DFT results

Formula & Space group & System & Functional & Remark & Theoretical E$_g$ [eV] \\
\hline
TaCu$_2$LiSe$_4$ & P$\bar{4}$2m, #111 & - & HSE & - & 2.45 \\
Al2PN & Cm & - & GGA-PBEsol & - & 2.06 \\
In$_2$BiLaO$_6$ & Pmn2$_1$, #31 & - & HSE06@PBE & - & 3.96 \\
AlSr$_2$GeP & P2$_1$/m, #11 & - & HSE & - & 0.72 \\
Al$_3$Pt$_2$ & P$\bar{3}$m1, #164 & (11$\bar{2}$0) slab, 4.2 Å thick layer & HSE & - & 0.00 \\
Sc3Pd2 & P4/mbm & - & HSE12 & - & 0.00 \\
PtRh & I4$_1$/amd, #141 & (110) slab, 5.4 Å thick layer & HSE12s & - & 0.00 \\
Mo$_3$V$_4$ & R$\bar{3}$m, #166 & (0001) slab, 6.2 Å thick layer & GGA-PBEsol & - & 0.00 \\
ZnLiCl$_3$ & Cmc2$_1$, #36 & ultrathin sheet, 2 monolayers & vdW-DF3-opt2 & - & 4.39 \\
CsNa5Bi2 & P3m1 & - & N12-SX & doubtful: the run may have ended in a false, metastable or unconverged electronic or spin state & 0.17 \\
Sn$_2$SrSe$_3$ & P$\bar{3}$m1, #164 & (10$\bar{1}$0) slab, 11.1 Å thick layer & WC & - & 0.53 \\
NaB6C & Amm2 & - & GGA-PBEsol & - & 1.49 \\
Hf2ZrTaSi2 & Fmm2 & (110) surface, 6.7 Å film & GGA-PBEsol & - & 0.00 \\
CaLaZnIn & F-43m & - & HISS & - & 0.00 \\
CuAg$_2$Mg & Fmmm, #69 & - & r²SCAN & - & 0.00 \\
Ta3WRu2 & P4/mmm & (101) surface, 9.0 Å film & HSE & - & 0.00 \\